Computed values

| crystal | space group | case | functional | result |
|---|---|---|---|---|
| CsVN2 | Fd-3m | - | DFT (r2SCAN) | bulk modulus B_0 116 GPa |
| Ta2SnCoO8 | Cmcm | - | r²SCAN+U | ρ_calc 7.93 g/cm3; energy relative to the most stable decomposition products 30 meV per atom |
| V2CoNa2RbO8 | P-3m1 | start: r²SCAN | G₀W₀@r²SCAN | minimum direct G0W0 band gap (r2SCAN starting point) 3.04 eV; difference between the direct and fundamental band gaps (G0W0 from r2SCAN) 0.06 eV |
| Si6O9N2 | R-3c | - | r²SCAN+rVV10 | shear modulus μ 59 GPa; elastic modulus 136 GPa |